DFT results

Within DFT-r2SCAN, a lead-on-boron substitution (PbB) in BAl3P2As2 [No. 156] (1 in 4) is found to have a unit-cell edge length a of 3.873 Å, a unit-cell edge length c of 12.61 Å, an average distance from the impurity site to its closest neighbour of 2.593 Å and a change in cell volume per atom of 5.229 %.
A substitutional boron dopant (BC) (site 2 of 2) in carbon [No. 166] (1 in 64) was studied in rVV10, where its unit-cell edge length a equals 2.476 Å, its unit-cell edge length c equals 20.67 Å, its average nearest-neighbor distance at the 3-coordinate dopant site equals 1.489 Å and its change in cell volume per atom equals 0.667 %.
Within r2SCAN+D3(BJ), ZrPt2Se6 [No. 164] is found to have a unit-cell edge length a of 3.738 Å and a unit-cell edge length c of 16.72 Å.
Within DFT-PBE, an antimony-on-lead substitution (SbPb) in PbSnTe2 [No. 166] (14.3% Sb) is found to have a unit-cell edge length a of 4.573 Å, a unit-cell edge length c of 22.65 Å, an average nearest-neighbor distance at the 6-coordinate dopant site of 3.145 Å and a change in cell volume per atom of 0.042 %.
PbGeSi [No. 5] was studied in DFT-PBEsol, where its unit-cell edge length a equals 7.425 Å, its unit cell dimension b equals 12.97 Å, its unit-cell edge length c equals 3.899 Å, its theoretical density equals 6.427 g/cm3, its ⟨dNN⟩ equals 2.489 Å and its mean interatomic distance between lead and its 4 nearest neighbouring atoms equals 2.899 Å.
In substituting for Sn in HfSnO4 [Cmmm] (under +3% of biaxial strain in the (001) plane ({001} on the underlying tetragonal axes), 1 in 4) was studied in DFT-PBEsol, where its unit-cell edge length a equals 6.977 Å, its unit cell dimension b equals 7.029 Å, its unit-cell edge length c equals 3.161 Å, its average nearest-neighbor distance at the 6-coordinate dopant site equals 2.181 Å and its change in cell volume per atom equals 0.686 %.
Within DFT-r2SCAN, a tantalum-on-titanium substitution (TaTi) (8-fold site) in Ti7Nb3Si6 [No. 189] (14.3% Ta) is found to have a unit-cell edge length a of 7.494 Å, a unit-cell edge length c of 5.134 Å, an average nearest-neighbor distance at the 8-coordinate dopant site of 2.636 Å and a change in cell volume per atom of 0.883 %.
Within DFT-PBEsol, CdZnSSe [No. 160] is found to have a unit-cell edge length a of 4.045 Å and a unit-cell edge length c of 19.86 Å.